Relaxed structures from a DFT study of O on C's site at the 30° Shockley partial in C (Fd-3m)

They can include metastable forms and reference structures, such as a clean host or a free molecule. Learned potentials proposed many of the starting structures, and made any amorphous part.

The defect in the dipole's cell (C575O, charge +2), relaxed in r2SCAN:
576
Lattice="13.4648 -12.3769 0.6472 12.7765 12.3769 -0.4994 0 0 10.0687" pbc="T T T"
C 7.856 5.919 -0.177
C 10.813 3.853 -0.058
C 16.62 4.382 -0.076
C 12.255 5.909 -0.056
C 16.61 5.913 -0.088
C 9.327 6.431 -0.112
C 13.71 6.421 -0.051
C 18.055 6.431 -0.131
C 9.341 7.984 -0.094
C 9.402 1.783 -0.024
C 13.776 1.8 0.012
C 10.849 2.31 -0.018
C 15.212 2.32 -0.01
C 15.181 3.86 -0.045
C 12.267 4.368 -0.046
C 13.718 7.962 -0.037
C 10.816 8.486 -0.045
C 15.168 8.471 -0.046
C 10.856 10.029 0.006
C 15.191 10.01 -0.01
C 12.328 10.545 0.029
C 8.116 -0.292 0.133
C 12.4 -0.262 0.085
C 9.509 0.238 0.076
C 13.834 0.256 0.066
C 8.142 -1.853 0.205
C 16.84 -1.789 0.177
C 18.381 -4.361 0.31
C 6.736 -3.941 0.31
C 6.734 -2.454 0.302
C 5.279 -4.429 0.371
C 19.854 -3.831 0.381
C 19.856 -2.255 0.373
C 3.849 -1.859 0.465
C 21.376 -1.771 0.606
C 3.883 -0.281 0.557
C 2.501 0.251 0.622
C 2.628 1.815 0.742
C 25.878 -0.264 0.76
C 24.461 0.267 0.798
C 4.128 2.317 0.804
C 21.507 -0.22 0.87
C 4.161 3.864 0.864
C 21.669 2.391 0.995
C 21.684 3.915 1.008
C 5.643 4.359 0.978
C 7.121 6.445 1.045
C 20.232 1.909 1.121
C 8.607 3.843 1.138
C 18.784 4.42 1.113
C 18.781 5.936 1.107
C 6.024 -0.436 1.2
C 7.182 1.746 1.155
C 8.638 2.295 1.187
C 17.371 2.345 1.209
C 13.002 3.855 1.224
C 17.349 3.881 1.173
C 10.07 4.365 1.178
C 14.449 4.371 1.214
C 10.062 5.913 1.166
C 14.437 5.909 1.203
C 11.526 6.424 1.197
C 15.884 6.423 1.184
C 11.538 7.968 1.215
C 15.888 7.955 1.193
C 13 8.479 1.232
C 14.575 -0.257 1.337
C 18.891 -0.211 1.33
C 11.66 0.252 1.334
C 16.002 0.268 1.315
C 11.594 1.795 1.267
C 15.946 1.812 1.253
C 13.037 2.313 1.259
C 13.035 10.022 1.275
C 14.491 10.537 1.276
C 11.751 -10.541 1.384
C 13.207 -10.027 1.385
C 13.24 -8.484 1.429
C 14.703 -7.974 1.446
C 13.236 -3.859 1.442
C 13.201 -2.318 1.409
C 10.289 -1.814 1.418
C 14.643 -1.8 1.402
C 10.228 -0.271 1.361
C 7.346 0.204 1.351
C 10.352 -7.957 1.47
C 10.355 -6.425 1.48
C 14.713 -6.43 1.466
C 11.802 -5.912 1.46
C 16.178 -5.919 1.498
C 11.789 -4.374 1.452
C 16.168 -4.371 1.488
C 8.887 -3.88 1.495
C 17.631 -3.85 1.529
C 8.861 -2.344 1.464
C 17.599 -2.303 1.484
C 6.008 -1.908 1.549
C 19.055 -1.753 1.519
C 20.214 0.434 1.465
C 19.118 -6.452 1.62
C 7.456 -5.933 1.559
C 7.45 -4.414 1.555
C 20.596 -4.365 1.687
C 4.556 -3.916 1.655
C 4.571 -2.392 1.67
C 22.079 -3.871 1.798
C 4.735 0.214 1.793
C 22.114 -2.325 1.857
C 23.614 -1.822 1.917
C 1.783 -0.271 1.861
C 0.366 0.259 1.897
C 23.742 -0.257 2.034
C 22.361 0.277 2.095
C 4.863 1.765 2.059
C 22.393 1.856 2.193
C 6.385 2.248 2.303
C 6.384 3.824 2.286
C 20.96 4.428 2.29
C 7.857 5.918 2.34
C 19.504 2.456 2.362
C 19.503 3.942 2.354
C 7.858 4.355 2.357
C 16.621 4.385 2.441
C 16.61 5.916 2.43
C 9.328 6.43 2.406
C 18.056 6.436 2.388
C 9.341 7.981 2.423
C 18.121 0.289 2.539
C 9.393 1.782 2.497
C 13.778 1.801 2.53
C 18.096 1.851 2.463
C 10.846 2.308 2.502
C 15.213 2.322 2.507
C 10.811 3.852 2.46
C 15.181 3.861 2.473
C 12.266 4.367 2.472
C 12.255 5.91 2.462
C 13.711 6.422 2.467
C 13.72 7.963 2.481
C 10.816 8.486 2.474
C 15.174 8.473 2.471
C 10.855 10.029 2.523
C 15.204 10.015 2.506
C 12.326 10.544 2.549
C 13.914 -10.55 2.63
C 12.406 -0.26 2.603
C 16.729 -0.243 2.595
C 9.469 0.241 2.607
C 13.839 0.258 2.584
C 11.051 -10.013 2.669
C 15.386 -10.036 2.654
C 11.073 -8.473 2.707
C 15.424 -8.492 2.706
C 12.523 -7.965 2.698
C 12.53 -6.425 2.714
C 13.984 -5.914 2.719
C 9.618 -4.385 2.742
C 13.972 -4.372 2.711
C 11.058 -3.863 2.71
C 15.426 -3.858 2.724
C 11.026 -2.324 2.679
C 15.39 -2.316 2.686
C 8.119 -1.834 2.727
C 12.463 -1.804 2.656
C 16.836 -1.789 2.694
C 8.024 -0.3 2.661
C 16.899 -7.989 2.755
C 8.184 -6.433 2.794
C 16.912 -6.436 2.775
C 9.63 -5.915 2.751
C 18.383 -5.925 2.842
C 18.382 -4.362 2.826
C 6.716 -3.897 2.832
C 6.7 -2.352 2.823
C 5.276 -4.417 2.891
C 19.858 -3.835 2.895
C 19.863 -2.266 2.877
C 3.884 -1.859 2.981
C 21.399 -1.782 3.102
C 3.988 -0.301 3.064
C 2.548 0.246 3.123
C 20.274 0.432 3.179
C 25.872 -0.264 3.286
C 21.591 -0.226 3.305
C 24.459 0.267 3.319
C 2.639 1.811 3.254
C 4.133 2.309 3.317
C 4.164 3.861 3.379
C 20.259 1.909 3.533
C 21.682 2.399 3.484
C 21.69 3.919 3.517
C 5.644 4.357 3.494
C 18.786 4.421 3.632
C 18.781 5.936 3.629
C 7.121 6.445 3.562
C 7.16 1.738 3.682
C 8.631 2.29 3.707
C 17.374 2.346 3.723
C 8.603 3.841 3.657
C 13.003 3.855 3.741
C 17.35 3.881 3.693
C 10.068 4.364 3.696
C 14.449 4.37 3.732
C 10.061 5.913 3.684
C 14.437 5.908 3.721
C 11.525 6.424 3.715
C 15.883 6.421 3.702
C 11.538 7.968 3.732
C 15.886 7.953 3.713
C 13.001 8.479 3.749
C 18.969 -0.205 3.764
C 11.664 0.252 3.844
C 16.006 0.268 3.836
C 11.595 1.796 3.783
C 15.948 1.811 3.773
C 13.038 2.313 3.776
C 13.035 10.022 3.79
C 14.493 10.537 3.791
C 11.752 -10.541 3.901
C 13.207 -10.026 3.904
C 13.24 -8.483 3.947
C 13.202 -2.317 3.928
C 10.291 -1.814 3.93
C 14.645 -1.8 3.921
C 10.235 -0.27 3.869
C 14.577 -0.257 3.862
C 7.27 0.202 3.936
C 10.355 -7.954 3.984
C 14.703 -7.973 3.964
C 10.356 -6.423 3.997
C 14.714 -6.428 3.983
C 11.803 -5.911 3.977
C 16.179 -5.918 4.015
C 11.79 -4.373 3.969
C 16.171 -4.369 4.005
C 8.888 -3.881 4.007
C 13.237 -3.858 3.96
C 17.637 -3.846 4.044
C 8.863 -2.344 3.976
C 17.609 -2.295 3.996
C 19.079 -1.744 4.019
C 19.118 -6.452 4.136
C 7.457 -5.933 4.068
C 7.451 -4.415 4.062
C 20.596 -4.366 4.203
C 4.552 -3.92 4.179
C 4.561 -2.4 4.208
C 5.982 -1.905 4.16
C 22.077 -3.87 4.314
C 22.111 -2.324 4.368
C 23.605 -1.82 4.435
C 1.791 -0.272 4.37
C 4.656 0.22 4.377
C 0.369 0.258 4.406
C 5.969 -0.433 4.524
C 23.707 -0.254 4.556
C 22.295 0.291 4.593
C 4.842 1.775 4.588
C 22.37 1.853 4.702
C 6.377 2.259 4.824
C 6.381 3.828 4.805
C 20.963 4.421 4.802
C 19.532 2.379 4.85
C 19.521 3.905 4.86
C 7.857 4.356 4.875
C 7.856 5.92 4.858
C 16.611 5.913 4.949
C 9.327 6.432 4.924
C 18.056 6.43 4.906
C 9.339 7.985 4.941
C 18.212 0.306 5.03
C 9.402 1.784 5.011
C 13.778 1.8 5.048
C 18.122 1.835 4.973
C 10.849 2.31 5.018
C 15.214 2.32 5.025
C 10.812 3.853 4.977
C 15.182 3.86 4.991
C 12.267 4.368 4.99
C 16.622 4.381 4.959
C 12.255 5.91 4.98
C 13.71 6.421 4.984
C 13.718 7.961 4.998
C 10.814 8.488 4.991
C 15.168 8.47 4.99
C 10.852 10.032 5.039
C 15.191 10.01 5.026
C 13.915 -10.551 5.145
C 12.401 -0.261 5.122
C 16.774 -0.246 5.102
C 9.508 0.238 5.111
C 13.836 0.256 5.103
C 12.325 10.546 5.066
C 11.041 -10.017 5.184
C 15.387 -10.037 5.17
C 11.068 -8.476 5.223
C 15.425 -8.493 5.222
C 12.521 -7.966 5.215
C 12.529 -6.425 5.232
C 13.985 -5.914 5.236
C 13.973 -4.371 5.228
C 11.057 -3.863 5.228
C 15.43 -3.856 5.241
C 11.024 -2.323 5.196
C 15.396 -2.312 5.202
C 8.142 -1.853 5.24
C 12.461 -1.804 5.174
C 16.851 -1.786 5.207
C 8.115 -0.292 5.168
C 16.9 -7.99 5.272
C 8.183 -6.433 5.31
C 16.912 -6.437 5.291
C 9.628 -5.916 5.268
C 9.616 -4.384 5.259
C 18.382 -4.361 5.342
C 6.736 -3.941 5.346
C 6.734 -2.454 5.337
C 18.383 -5.925 5.358
C 5.28 -4.429 5.409
C 19.856 -3.833 5.411
C 19.86 -2.262 5.391
C 3.849 -1.86 5.501
C 21.377 -1.782 5.612
C 3.883 -0.281 5.594
C 2.501 0.251 5.658
C 25.869 -0.264 5.801
C 21.504 -0.235 5.797
C 24.444 0.268 5.833
C 2.627 1.815 5.777
C 4.128 2.317 5.839
C 4.161 3.864 5.899
C 21.674 2.392 6.005
C 21.684 3.912 6.035
C 5.643 4.359 6.013
C 20.241 0.426 6.085
C 20.254 1.884 6.103
C 18.792 4.401 6.145
C 18.785 5.926 6.144
C 7.12 6.446 6.08
C 6.024 -0.436 6.235
C 7.182 1.746 6.189
C 8.638 2.295 6.221
C 17.383 2.336 6.238
C 8.606 3.844 6.173
C 17.355 3.874 6.207
C 10.069 4.366 6.213
C 14.45 4.37 6.249
C 10.061 5.915 6.201
C 14.437 5.908 6.238
C 11.525 6.425 6.232
C 15.885 6.421 6.219
C 11.536 7.97 6.25
C 15.888 7.954 6.228
C 16.023 0.267 6.345
C 11.594 1.795 6.301
C 15.955 1.809 6.286
C 13.038 2.313 6.293
C 13.003 3.854 6.258
C 12.999 8.479 6.267
C 13.032 10.023 6.31
C 14.489 10.537 6.311
C 11.744 -10.542 6.417
C 13.204 -10.028 6.42
C 13.203 -2.317 6.444
C 14.648 -1.8 6.436
C 10.228 -0.271 6.396
C 14.585 -0.258 6.372
C 18.964 -0.22 6.366
C 7.346 0.203 6.386
C 11.66 0.252 6.369
C 13.238 -8.484 6.464
C 10.352 -7.958 6.501
C 14.702 -7.974 6.481
C 10.355 -6.426 6.514
C 14.714 -6.429 6.5
C 11.802 -5.912 6.494
C 16.179 -5.918 6.532
C 11.79 -4.374 6.486
C 16.171 -4.369 6.522
C 8.887 -3.882 6.53
C 13.237 -3.859 6.476
C 8.861 -2.344 6.499
C 17.608 -2.298 6.515
C 10.289 -1.815 6.452
C 19.076 -1.754 6.549
C 7.457 -5.937 6.593
C 7.45 -4.417 6.59
C 17.636 -3.847 6.562
C 6.008 -1.909 6.584
C 19.118 -6.451 6.655
C 20.594 -4.362 6.721
C 4.557 -3.917 6.69
C 4.571 -2.393 6.705
C 22.074 -3.865 6.833
C 4.735 0.214 6.828
C 22.105 -2.311 6.885
C 1.78 -0.271 6.897
C 0.359 0.259 6.933
C 23.6 -1.817 6.952
C 23.699 -0.256 7.073
C 22.28 0.306 7.131
C 4.863 1.766 7.094
C 22.368 1.857 7.226
C 6.385 2.248 7.338
C 6.384 3.824 7.321
C 20.961 4.416 7.323
C 19.517 2.388 7.396
C 19.515 3.91 7.387
C 7.857 4.355 7.391
C 7.856 5.92 7.375
C 9.326 6.433 7.441
C 18.058 6.43 7.421
C 9.393 1.782 7.531
C 18.109 1.836 7.501
C 10.845 2.308 7.536
C 15.217 2.319 7.54
C 10.811 3.852 7.494
C 15.184 3.859 7.507
C 12.266 4.367 7.506
C 16.624 4.379 7.475
C 12.255 5.91 7.496
C 16.612 5.913 7.464
C 13.711 6.422 7.5
C 9.338 7.988 7.459
C 13.719 7.963 7.514
C 10.812 8.489 7.508
C 15.173 8.473 7.505
C 15.204 10.015 7.54
C 12.407 -0.261 7.636
C 16.754 -0.247 7.626
C 9.469 0.24 7.641
C 13.842 0.256 7.617
C 18.175 0.292 7.583
C 13.78 1.8 7.563
C 10.848 10.033 7.559
C 12.32 10.546 7.583
C 13.91 -10.55 7.665
C 11.039 -10.016 7.704
C 15.384 -10.036 7.689
C 11.066 -8.477 7.742
C 15.423 -8.492 7.741
C 12.52 -7.967 7.733
C 12.528 -6.426 7.749
C 13.972 -4.372 7.745
C 11.058 -3.865 7.744
C 11.026 -2.325 7.713
C 15.392 -2.314 7.719
C 12.463 -1.805 7.69
C 16.843 -1.789 7.725
C 8.024 -0.3 7.696
C 16.899 -7.988 7.79
C 8.183 -6.44 7.828
C 16.912 -6.435 7.809
C 9.628 -5.92 7.785
C 13.984 -5.915 7.753
C 9.617 -4.387 7.776
C 15.428 -3.857 7.758
C 8.119 -1.835 7.762
C 18.384 -5.924 7.877
C 5.277 -4.42 7.925
C 18.382 -4.359 7.861
C 6.717 -3.899 7.866
C 19.858 -3.831 7.933
C 6.701 -2.353 7.858
C 19.857 -2.255 7.912
C 3.884 -1.859 8.015
C 21.377 -1.77 8.144
C 3.988 -0.301 8.097
C 2.547 0.246 8.156
C 25.859 -0.264 8.317
C 2.638 1.811 8.288
C 21.578 -0.225 8.373
C 24.433 0.271 8.358
C 4.133 2.309 8.35
C 4.164 3.861 8.413
C 21.672 2.384 8.537
C 5.644 4.357 8.528
O 20.237 0.439 8.638
C 20.237 1.94 8.631
C 21.679 3.914 8.558
C 7.12 6.446 8.597
C 7.16 1.738 8.716
C 8.631 2.29 8.741
C 8.603 3.841 8.691
C 17.352 3.876 8.727
C 10.068 4.364 8.729
C 18.789 4.404 8.669
C 10.06 5.913 8.717
C 18.784 5.928 8.66
C 11.525 6.424 8.748
C 15.884 6.421 8.735
C 15.886 7.952 8.746
C 11.596 1.795 8.816
C 15.95 1.809 8.806
C 13.038 2.313 8.809
C 17.376 2.338 8.763
C 13.003 3.854 8.775
C 14.449 4.37 8.765
C 14.437 5.907 8.755
C 11.537 7.969 8.766
C 13 8.479 8.782
C 13.035 10.023 8.823
C 14.493 10.537 8.823
C 11.74 -10.542 8.939
C 13.201 -10.027 8.938
C 10.235 -0.27 8.902
C 14.579 -0.257 8.891
C 18.882 -0.225 8.87
C 11.663 0.252 8.877
C 16.01 0.265 8.869
C 13.237 -8.484 8.982
C 10.35 -7.961 9.021
C 14.701 -7.973 8.998
C 10.353 -6.427 9.032
C 14.713 -6.428 9.018
C 11.801 -5.914 9.012
C 16.179 -5.917 9.049
C 11.789 -4.375 9.003
C 16.17 -4.368 9.039
C 8.888 -3.882 9.041
C 13.236 -3.86 8.994
C 8.863 -2.345 9.01
C 13.201 -2.318 8.961
C 17.6 -2.293 9.034
C 10.29 -1.815 8.964
C 14.645 -1.801 8.954
C 7.27 0.202 8.97
C 7.457 -5.938 9.102
C 7.451 -4.417 9.096
C 17.638 -3.846 9.08
C 19.083 -1.744 9.073
C 19.118 -6.451 9.171
C 20.594 -4.362 9.241
C 4.552 -3.92 9.212
C 4.561 -2.4 9.241
C 5.982 -1.905 9.193
C 22.073 -3.864 9.351
C 22.103 -2.312 9.417
C 1.791 -0.272 9.4
C 4.657 0.22 9.41
C 0.368 0.259 9.437
C 23.601 -1.817 9.475
C 5.969 -0.433 9.557
C 23.696 -0.254 9.604
C 4.842 1.775 9.622
C 22.268 0.296 9.675
C 22.361 1.855 9.757
C 6.381 3.827 9.839
C 20.96 4.42 9.845
C 6.377 2.259 9.858
C 19.523 2.371 9.935
C 19.517 3.909 9.909
C 7.857 4.356 9.908
C 18.107 1.837 10.019
C 16.751 -0.247 10.143
C 18.186 0.295 10.111
C 13.915 -10.551 10.178
C 11.038 -10.018 10.225
C 15.387 -10.037 10.203
C 11.023 -2.324 10.23
C 15.39 -2.315 10.236
C 12.46 -1.805 10.207
C 11.066 -8.477 10.261
C 15.425 -8.493 10.256
C 12.52 -7.968 10.25
C 16.9 -7.99 10.306
C 8.181 -6.433 10.346
C 12.528 -6.426 10.266
C 16.912 -6.436 10.326
C 9.627 -5.917 10.303
C 13.983 -5.915 10.27
C 9.615 -4.385 10.294
C 13.972 -4.372 10.262
C 11.056 -3.864 10.262
C 15.427 -3.857 10.275
C 18.383 -5.925 10.393
